Calculated properties

A recoil event initiated on the oxygen sublattice of Al2O3 (aluminum(III) oxide) (corundum lattice, primary knock-on atom with 4 bonds to Al, 190-atom simulation cell at 0 K, initial velocity along [1 -0.64 -0.36 -0.5], 54° off the direction of a bond partner, impact parameter 0.7 Å for the O atom 2.6 Å ahead, one run at a recoil energy of 32.6 eV) was studied in r2SCAN molecular dynamics, where its potential energy relative to the perfect crystal at 2.84 fs equals 2.37 eV, its potential energy relative to the perfect crystal at 3.98 fs equals 4.36 eV, its potential energy relative to the perfect crystal at 5.75 fs equals 7.91 eV, its potential energy relative to the perfect crystal at 8.28 fs equals 12.42 eV, its potential energy relative to the perfect crystal at 12.66 fs equals 14.99 eV and its potential energy relative to the perfect crystal at 18.85 fs equals 15.48 eV. A recoil event initiated on the silicon sublattice of Si (elemental silicon) (No. 227) (E_PKA = 14.3 eV, one run, T = 0 K, 144 atoms, CN = 4 (Si), initial velocity along [0.77 -1 0.16], 43° off the PKA→bonded neighbor vector, impact parameter b = 0.7 Å to Si 3.8 Å ahead) was studied in r2SCAN (remark: not checked against measurements), where its highest potential energy of any trajectory frame, referenced to the ideal crystal equals 12.21 eV. Within HSE06 on r2SCAN geometries, a recoil event initiated on the oxygen sublattice of SiO2 (silicon(IV) oxide) (α-quartz type, 2-fold Si coordination, 180 atoms per supercell, 0 K, a single 14.3 eV knock-on event about 3° off [0001], at 68° to the vector to a bonded atom, aimed 1.2 Å wide of the O atom 3.0 Å downrange) (remark: not checked against measurements) is found to have a highest potential energy of any trajectory frame, referenced to the ideal crystal of 12.14 eV. A recoil event initiated on the oxygen sublattice of HfO2 (hafnium(IV) oxide) (monoclinic baddeleyite structure, axes a < b < c, β = 99°, bonded to 4 Hf, 192-atom cell at 0 K, kicked along [0.17 -1 0.28], 30° from pointing at a bonded neighbour, on a line that passes 1.1 Å from the Hf atom 1.9 Å ahead, one trajectory after a recoil of 35.7 eV) was studied in r2SCAN molecular dynamics, where its potential energy relative to the perfect crystal at 2.71 fs equals 3.58 eV, its potential energy relative to the perfect crystal at 3.81 fs equals 8.03 eV, its potential energy relative to the perfect crystal at 5.53 fs equals 17.24 eV, its potential energy relative to the perfect crystal at 8.27 fs equals 17.29 eV, its potential energy relative to the perfect crystal at 12.26 fs equals 12.32 eV and its potential energy relative to the perfect crystal at 19.14 fs equals 17.45 eV. A recoil event initiated on the nitrogen sublattice of Si3N4 (trisilicon tetranitride) (β-Si3N4 structure, on a threefold axis, bonded to 3 Si, 182-atom cell at 0 K, kicked along [-0.73 0.22 0.51 1], 40° from pointing at a bonded neighbour, on a line that passes 0.4 Å from the Si atom 4.3 Å ahead, one trajectory after a recoil of 15.7 eV) was studied in PBEsol on r2SCAN geometries (remark: not checked against measurements), where its highest potential energy of any trajectory frame, referenced to the ideal crystal equals 11.93 eV. A recoil event initiated on the germanium sublattice of Ge (germanium) (No. 227) (one simulation of a primary knock-on atom with 4 bonds to germanium, 0 K cell of 144 atoms, launched with 9.95 eV roughly 3° off [-1-1-1] and 69° from head-on toward a bonded neighbor, launch line passing 2.1 Å from the germanium atom 4.2 Å ahead) was studied in r2SCAN molecular dynamics, where its potential energy relative to the perfect crystal at 59.17 fs equals 6.10 eV, its potential energy relative to the perfect crystal at 91.11 fs equals 7.50 eV, its potential energy relative to the perfect crystal at 134.47 fs equals 8.29 eV, its potential energy relative to the perfect crystal at 201.97 fs equals 8.03 eV, its potential energy relative to the perfect crystal at 299.47 fs equals 7.75 eV and its potential energy relative to the perfect crystal at 449.47 fs equals 7.92 eV. A recoil event initiated on the silicon sublattice of ordered Si0.5Ge0.5 (No. 216) (one 11.9 eV recoil event along [0.27 -0.77 1] in a 144-atom cell at 0 K, 4-fold coordinated by Ge, launched 48° from the vector to a bonded neighbour, initial line of flight passing 1.0 Å from the Si atom 3.8 Å ahead) was studied in r2SCAN molecular dynamics, where its potential energy relative to the perfect crystal at 3.75 fs equals 0.64 eV, its potential energy relative to the perfect crystal at 5.03 fs equals 1.09 eV, its potential energy relative to the perfect crystal at 7.67 fs equals 2.19 eV, its potential energy relative to the perfect crystal at 11.95 fs equals 3.71 eV, its potential energy relative to the perfect crystal at 16.59 fs equals 4.13 eV and its potential energy relative to the perfect crystal at 24.68 fs equals 4.49 eV. Within RPBE on r2SCAN geometries, a recoiling N atom in AlN (P63mc) (wurtzite structure, bonded to 4 Al, 192-atom cell at 0 K, kicked about 3° off [10-10], 59° from pointing at a bonded neighbour, on a line that passes 0.5 Å from the Al atom 3.6 Å ahead, one trajectory after a recoil of 15.7 eV) (remark: not checked against measurements) is found to have a highest potential energy of any trajectory frame, referenced to the ideal crystal of 12.90 eV.